| Compound | Case | Functional | Remark | Thermodynamic threshold energy at 0 K [eV] |
|---|---|---|---|---|
| the gas-phase ion-pair formation e⁻ + Zn(CH2SiMe3)Cl → ZnCl⁻ + CH2SiMe3⁺ (rearranged) + e⁻ | - | PBE0-D3(BJ)//ωB97X-D3(BJ) | not checked against measurements | 7.47 |
| gas-phase dissociative ionization e⁻ + HfCpBr2 → HfCpBr + Br⁺ + 2 e⁻ | - | ωB97M-V//ωB97X-D3(BJ) | not checked against measurements; a ground state's spin is unsure; spin-contaminated | 16.15 |
| the gas-phase dissociative ionization e⁻ + NiCl2(NMe3) → NiCl2⁺ + NMe3 + 2 e⁻ | - | ωB97M-V//ωB97X-D3(BJ) | not checked against measurements; a ground state's spin is unsure; spin-contaminated | 12.77 |
| gas-phase dissociative electron attachment e⁻ + Ir(hfac)(CO)2 → Ir(hfac)(CO)⁻ + CO | hfac: hexafluoroacetylacetonato | r2SCAN-D4//ωB97X-D3(BJ) | not checked against measurements | 0.67 |
| the gas-phase dissociative electron attachment e⁻ + Mo(tBu)Cl5 → Mo(tBu)Cl4 + Cl⁻ | - | r2SCAN-D4//ωB97X-D3(BJ) | not checked against measurements; the neutral has a lower form | -1.93 |
| reaction W(C$_2$H$_4$)(CO)$_5$(g) + e⁻ → W(C$_2$H$_4$)(CO)$_4$⁺(g) + CO(g) + 2e⁻ | - | ωB97M-V//ωB97X-D3(BJ) | not checked against measurements; far from the other functionals | 9.07 |
| the gas-phase dissociative ionization e⁻ + PH(OH) → P(OH) + H⁺ + 2 e⁻ | - | CCSD(T)//ωB97X-D3(BJ) | not checked against measurements | 16.69 |
| the gas-phase ion-pair formation e⁻ + SiOBr → SiO⁺ + Br⁻ + e⁻ | - | B2GP-PLYP-D3(BJ)//ωB97X-D3(BJ) | not checked against measurements | 9.59 |
| the gas-phase ion-pair formation e⁻ + Mo(NtBu)2Cl2 → Mo(NtBu)Cl2⁻ + NtBu⁺ (rearranged) + e⁻ | - | r2SCAN-D4//ωB97X-D3(BJ) | not checked against measurements; a ground state's spin is unsure | 9.01 |
| the gas-phase ion-pair formation e⁻ + SiH2(NiPr2) → SiH(NiPr2)⁺ + H⁻ + e⁻ | - | CCSD(T)//ωB97X-D3(BJ) | not checked against measurements | 9.12 |
| the gas-phase dissociative ionization e⁻ + CF2=CFCH=CH2 → CH2CHCFCF⁺ (rearranged) + F + 2 e⁻ | parent molecule: 1,1,2-trifluoro-1,3-butadiene | CCSD(T)//ωB97X-D3(BJ) | - | 12.48 |
| gas-phase ion-pair formation e⁻ + YMe2 → YMe⁺ + CH3⁻ + e⁻ | - | B2GP-PLYP-D3(BJ)//ωB97X-D3(BJ) | not checked against measurements | 8.45 |
| the gas-phase dissociative ionization e⁻ + IrCp(CO)(NCMe) → IrCp(CO) + MeCN⁺ + 2 e⁻ | NCMe: acetonitrile | B2GP-PLYP-D3(BJ)//ωB97X-D3(BJ) | not checked against measurements; a ground state's spin is unsure | 13.98 |
| the gas-phase dissociative electron attachment e⁻ + Hf(NH2)3(NMe2) → Hf(NH2)2(NMe2)⁻ + NH2 | - | B2GP-PLYP-D3(BJ)//ωB97X-D3(BJ) | not checked against measurements | 4.28 |
| gas-phase reaction e + WOCl$_4$(AsH$_3$) → AsH$_3$⁺ + WOCl$_4$ + 2e | - | B2GP-PLYP-D3(BJ)//ωB97X-D3(BJ) | not checked against measurements | 10.17 |
| the gas-phase dissociative ionization e⁻ + GaCl(NH2)2 → Ga(NH2)2 + Cl⁺ + 2 e⁻ | - | CCSD(T)//ωB97X-D3(BJ) | not checked against measurements | 17.49 |
| the gas-phase dissociative electron attachment e⁻ + C6H5I → C6H4I (SMILES Ic1[c]cccc1) + H⁻ | parent molecule: iodobenzene | r2SCAN-D4//ωB97X-D3(BJ) | not checked against measurements | 3.90 |
| the gas-phase ion-pair formation e⁻ + ZrF(NMe2)2 → ZrF(NMe2)⁺ + NMe2⁻ + e⁻ | - | ωB97M-V//ωB97X-D3(BJ) | not checked against measurements | 9.60 |
| gas-phase ion-pair formation e⁻ + ReO2(OMe) → ReO(OMe)⁺ + O⁻ + e⁻ | - | PBE0-D3(BJ)//ωB97X-D3(BJ) | not checked against measurements | 13.39 |
| the gas-phase dissociative electron attachment e⁻ + Ir(O2CH) → Ir⁻ + O2CH | - | B2GP-PLYP-D3(BJ)//ωB97X-D3(BJ) | not checked against measurements; a ground state's spin is unsure | 1.77 |
| reaction SiH$_2$(NiPr$_2$)(g) + e⁻ → SiH(NiPr$_2$)⁻(g) + H(g) | - | ωB97M-V//ωB97X-D3(BJ) | not checked against measurements | 2.03 |
| gas-phase ion-pair formation e⁻ + SiH3(OEt) → SiH3⁻ + OEt⁺ (rearranged) + e⁻ | - | PBE0-D3(BJ)//ωB97X-D3(BJ) | not checked against measurements | 9.48 |
| gas-phase reaction e + SnH$_2$(CO) → SnH(CO) + H⁺ + 2e | - | r2SCAN-D4//ωB97X-D3(BJ) | not checked against measurements | 15.96 |
| reaction SiF$_3$I(g) + e⁻ → SiF$_3$⁻(g) + I(g) | - | ωB97M-V//ωB97X-D3(BJ) | not checked against measurements | 0.84 |
| gas-phase dissociative ionization e⁻ + tmeda → (CH3)2NCHCH2N(CH3)2⁺ + H + 2 e⁻ | parent molecule: tetramethylethylenediamine | ωB97M-V//ωB97X-D3(BJ) | - | 8.88 |
| gas-phase ion-pair formation e⁻ + SiF3(OMe) → SiF2(OMe)⁺ + F⁻ + e⁻ | - | CCSD(T)//ωB97X-D3(BJ) | not checked against measurements | 11.59 |
| reaction SnCl$_2$(NH$_2$)(g) + e⁻ → SnCl$_2$⁺(g) + NH$_2$(g) + 2e⁻ | - | CCSD(T)//ωB97X-D3(BJ) | not checked against measurements | 11.24 |
| process e⁻ + Ta(OH)$_3$ → Ta(OH)$_2$⁻ + OH (DEA, gas phase) | - | B2GP-PLYP-D3(BJ)//ωB97X-D3(BJ) | not checked against measurements; spin-contaminated | 4.96 |
| gas-phase dissociative ionization e⁻ + ZnMe(OMe) → ZnMe + OCH3⁺ (rearranged) + 2 e⁻ | - | ωB97M-V//ωB97X-D3(BJ) | not checked against measurements | 10.85 |
| the gas-phase dissociative ionization e⁻ + La(OH) → La + OH⁺ + 2 e⁻ | - | PBE0-D3(BJ)//ωB97X-D3(BJ) | not checked against measurements; an atom's spin-orbit lowering may be too small | 18.16 |
| the gas-phase dissociative ionization e⁻ + GeMe3(OtBu) → GeMe2(OtBu) + CH3⁺ + 2 e⁻ | - | PBE0-D3(BJ)//ωB97X-D3(BJ) | not checked against measurements | 13.26 |
| the gas-phase dissociative electron attachment e⁻ + Co(CO)(NO)(PH3) → Co(NO)(PH3)⁻ + CO | - | PBE0-D3(BJ)//ωB97X-D3(BJ) | not checked against measurements | 1.01 |